VCoSi in Pnma, No. 62, (100) facet, 11.9 Å slab
functional: PBEsol
remark: doubtful: it includes the strain energy of another functional's geometry
E_surf: 3.53 J/m^2

AuAg4In3 in P-6m2
functional: PBEsol
density of states within about 0.4 eV of the Fermi energy: 0.314 states/eV per atom

Si3H, sheet, with Cl for the outermost H
functional: vdW-DF2
E_vac − E_CBM: 4.66 eV

gamma-gallium(II) selenide in R3m, No. 160, 2D sheet, layer count 2
functional: LDA
E_vac − E_VBM: 5.63 eV
expt.: GaSe (phase not stated): ionisation energy = 5.4 eV

NbMnP in Pnma, No. 62, (010) facet, 5.4 Å slab
functional: PBE
average nearest-neighbor distance ⟨d_NN⟩: 2.413 Å
slab thickness between the outermost nuclei: 3.738 Å
separation of the closest pair of atoms: 2.360 Å

InTiF4 in P-43m
functional: PBE
remark: without LO-TO splitting
highest phonon wavenumber at q = 0 (without LO–TO splitting): 525 cm^-1

α-quartz germania in P3_221, No. 154
functional: WC
calculated band-gap energy: 3.37 eV
expt.: band gap = 6.6 eV (hexagonal, quartz type)

ReTe2 (rhenium ditelluride) in Pa-3, No. 205, (110) facet, 6.9 Å slab
functional: PBEsol
E_surf: 1.14 J/m^2

Mg3SeTe2 in P6_3mc, No. 186, (10-10) facet, 3.9 Å slab
functional: HSE06@PBE
E_vac − E_CBM: 2.80 eV

TiIrSi2, thin (100)-oriented layer, thickness: approx. 8 Å, indexing: ordered cell, substitution: Pt for outermost Ir
functional: PBE
density of states within about 0.2 eV of the Fermi energy: 0.578 states/eV per atom

Mg4S3Te in Pm
functional: PBE+D3
electron band mass: 0.23 m0

CuInTe2 (copper indium telluride) in C2/m, No. 12
functional: PBEsol
density of states within about 0.2 eV of the Fermi energy: 0.664 states/eV per atom
mean Fermi speed: 5.776 10⁵ m/s

SiCO4 in C222_1, No. 20
functional: MACE-MPA-0 (machine-learned potential)
frequency of the lowest Γ-point optical mode (negative values denote imaginary frequencies): 83.69 cm^-1

ordered Sn0.375Si0.625 in P1, No. 1
functional: PBE
density of states within about 0.4 eV of the Fermi energy: 0.170 states/eV per atom

ordered Sn0.5Si0.5O2 in Cmmm, No. 65, (010) facet, 9.8 Å slab
functional: r2SCAN
E_vac − E_VBM: 7.26 eV

zinc-blende Si0.5Ge0.5 in F-43m, No. 216
functional: PBE
longitudinal sound velocity v_l (polycrystalline): 6.265 km/s
shear sound speed (polycrystalline): 3.854 km/s
Debye temperature Θ_D from the average sound velocity: 451.1 K

TaMoS4 in C2/m, No. 12, 2D sheet, 1 monolayer
functional: LDA
E_vac − E_F: 6.26 eV

HfNb3Al2C2 in P3m1, No. 156, neutral aluminum vacancy (V_Al) (next to 6 Al and 6 Nb), 32-atom simulation cell
functional: PBE
density of states within about 0.4 eV of the Fermi energy: 0.406 states/eV per atom

ordered GaP0.5As0.5 in Pmc2_1, No. 26, (110) facet, 6.9 Å slab
functional: PBE
average nearest-neighbor distance ⟨d_NN⟩: 2.362 Å
slab thickness between the outermost nuclei: 5.253 Å
separation of the closest pair of atoms: 2.288 Å

ZnSiN2 (zinc silicon nitride) in P3m1, No. 156, (11-20) facet, 4.6 Å slab
functional: PBE
E_vac − E_CBM: 4.45 eV

rock-salt lanthanum arsenide in Fm-3m, No. 225, arsenic-site tin (Sn_As), x_Sn = 6.25%
functional: PBEsol
remark: doubtful
density of states within about 0.4 eV of the Fermi energy: 0.266 states/eV per atom

zinc-blende AlP in F-43m, (110) surface, 3.9 Å film
functional: PBE
remark: doubtful: it includes the strain energy of another functional's geometry
E_surf: 0.74 J/m^2

orthorhombic nickel germanide in Pnma, No. 62, (100) facet, 8.1 Å slab
functional: r2SCAN
E_vac − E_F: 4.75 eV

RhCuAl2 in P4/mmm, No. 123
functional: PET-OMat-S (machine-learned potential)
enthalpy of formation: -0.64 eV atom⁻¹